{"compound": "Si₂CO₆", "space_group": "C222, no. 21", "method": "revPBE", "effective mass of electrons [m_0]": 0.63}
{"compound": "CdAl2HfO6", "space_group": "P-3m1", "system": "+1.5% biaxial strain in the (0001) plane", "method": "HSE06@PBE", "computed band gap [eV]": 3.40}
{"compound": "Co₃Ir₂Si₁₀", "space_group": "R-3m, no. 166", "system": "-1.6% biaxial strain in the (010) plane", "method": "DFT (PBEsol)", "near-Fermi-level density of states (DOS, window half-width ≈ 0.4 eV) [states/eV per atom]": 0.331, "E_strained − E_unstrained [meV per atom]": 6.087, "average in-plane normal stress (+ tensile, − compressive) [GPa]": -4.573}
{"compound": "MoSTe", "system": "two-dimensional structure", "method": "DFT (PBEsol)", "lattice constant a [angstrom]": 3.314, "average nearest-neighbor distance [angstrom]": 2.507, "vertical height h between the lowest and highest atoms [angstrom]": 3.369}
{"compound": "Cd₂BeS₃", "space_group": "P3m1, no. 156", "method": "PBE0@PBE", "computed minimum direct band gap [eV]": 3.301}
{"compound": "rutile magnesium fluoride", "space_group": "P4₂/mnm, no. 136", "system": "+3% biaxial strain in the (001) plane, other dimensions held", "observed": "unstrained MgF2 (P42/mnm): band gap 12.2 eV", "method": "GW (G₀W₀@PBE)", "computed minimum direct band gap [eV]": 10.75}
{"compound": "Nd6Ni16Al7", "space_group": "Fm-3m", "method": "DFT (PBE)", "lattice constant a [angstrom]": 12.23}
{"compound": "hexagonal close-packed zirconium", "observed": "band gap 0 eV (hexagonal, a metal, no gap)", "method": "r2SCAN+SOC", "computed band gap [eV]": 0.00}
{"compound": "W₂SSe₃", "space_group": "P-3m1, no. 164", "method": "PBE+D3(BJ)", "lattice constant a [angstrom]": 3.245, "length of lattice vector c [angstrom]": 25.23, "density ρ [g/cm³]": 9.191, "average nearest-neighbor distance [angstrom]": 2.493, "d_min(S–first shell) [angstrom]": 2.420, "maximum first-shell bond length around sulfur [angstrom]": 2.420}
{"compound": "Mn₂SbBi", "space_group": "P-6m2, no. 187", "method": "DFT (PBE)", "magnetic moment per atom [μB/atom]": 1.70}
{"compound": "RuCoCu₄Al₆", "space_group": "P2/m, no. 10", "system": "at 6 GPa", "method": "DFT (PBEsol)", "computed band gap [eV]": 0.00}
{"compound": "TiBi2AlO6", "space_group": "R-3", "system": "+1.2% biaxial strain in the (0001) plane", "method": "DFT (LDA)", "near-Fermi-level density of states (DOS, window half-width ≈ 0.2 eV) [states/eV per atom]": 0.282}
{"compound": "ZrSn₂", "space_group": "Fddd, no. 70", "method": "PET-OMAD-S (machine-learned potential)", "ΔHf [eV/atom]": -0.53}
{"compound": "TlSbPF", "space_group": "R3m, no. 160", "system": "+1.5% uniaxial strain along [1-100]", "method": "DFT (LDA)", "remark": "doubtful: it relaxed to a cell whose proportions differ from the given one's by over 8%", "E_strained − E_unstrained [meV per atom]": 0.675, "uniaxial tensile stress (negative in compression) [GPa]": 0.720}
{"compound": "NiAg", "space_group": "R-3m, no. 166", "system": "+1.5% uniaxial strain along [0001], other dimensions held", "method": "MS2", "remark": "doubtful", "near-Fermi-level density of states (DOS, window half-width ≈ 0.2 eV) [states/eV per atom]": 1.014}
{"compound": "Na₄RuIrO₆", "space_group": "C2, no. 5", "method": "MACE-MPA-0 (machine-learned potential)", "lowest zone-center optical phonon frequency (negative if imaginary) [cm⁻¹]": 101.6}
{"compound": "GaAlN₂", "space_group": "P3m1, no. 156", "system": "on the lattice of InAlN2", "method": "DFT (LDA)", "reciprocal of the direction-averaged inverse hole effective mass [m_0]": 0.495}
{"compound": "Ag₇Cu₅Sn₃Sb", "space_group": "Pmm2, no. 25", "method": "DFT (PBE)", "mean atomic volume [A^3/atom]": 17.7}
{"compound": "BiF3", "space_group": "Pm-3m", "method": "DFT (PBE)", "bulk modulus B0 [GPa]": 63}
{"compound": "wurtzite CdS", "space_group": "P63mc", "method": "DFT (PBE)", "energy difference ΔE with respect to the zincblende phase [meV per atom]": -1.23}
{"compound": "wurtzite AlN", "space_group": "P63mc", "observed": "shear modulus 128 GPa (isotropic average), Young's modulus 300 GPa (wurtzite, ceramic), C11 411 GPa (wurtzite, single crystal, Brillouin scattering), C12 140 GPa (wurtzite, 300 K), C13 99 GPa", "method": "DFT (LDA)", "Hill shear modulus [GPa]": 123.8, "Hill Young's modulus EH [GPa]": 310.6, "stiffness matrix element C11 [GPa]": 396.4, "stiffness matrix element C12 [GPa]": 144.6, "stiffness matrix element C13 [GPa]": 112.8}
{"compound": "titanium dioxide(B)", "system": "-1% uniaxial strain along [010]", "method": "GFN1-xTB (tight binding)", "E_strained − E_unstrained [meV per atom]": 0.584, "uniaxial tensile stress (negative in compression) [GPa]": -1.795}
{"compound": "M'-type yttrium tantalate", "method": "DFT (LDA)", "effective mass of electrons [m_0]": 1.57}
{"compound": "NbMoO₄", "system": "two-dimensional structure, +2.4% biaxial strain in its plane", "method": "DFT (PBE)", "near-Fermi-level density of states (DOS, window half-width ≈ 0.2 eV) [states/eV per atom]": 0.313, "E_strained − E_unstrained [meV per atom]": 24.71, "average in-plane stress σ2D (+ tensile, − compressive) [N/m]": 6.404}